Within hybrid DFT (HSE06), N on O's site in amorphous In-Ga-Zn oxide (In:Ga:Zn = 1:2:1) (at an O site originally bonded to Zn at 1.93 Å, Zn at 1.94 Å, Zn at 2.01 Å, Ga at 2.02 Å) (remark: a learned potential made the glass; not checked against measurements, and a related check on crystals missed; a single hole may be bound too weakly; one site in one model) is found to have a transition level ε(+/0) measured down from the CBM of 0.94 eV, a transition level ε(0/−) measured down from the CBM of 0.83 eV, a transition level ε(+/0) measured from the VBM of 1.62 eV and a transition level ε(0/−) measured from the VBM of 1.73 eV.

Within hybrid DFT (HSE06), nitrogen substituting for oxygen in amorphous indium gallium oxide with In:Ga = 1:2 (first shell of the O site before the defect is introduced: Ga at 1.83 Å, In at 2.06 and 2.15 Å) (remark: a learned potential made the glass; not checked against measurements, and a related check on crystals missed; the RPA puts such levels lower in energy; one site in one model) is found to have a transition level ε(+/−) measured down from the CBM of 0.94 eV.